Compound; Space group; Functional; Remark; Harmonic mean of the directional hole effective masses [m₀]
MgLaNO; Pmc21; GGA-PBEsol; doubtful; 1.129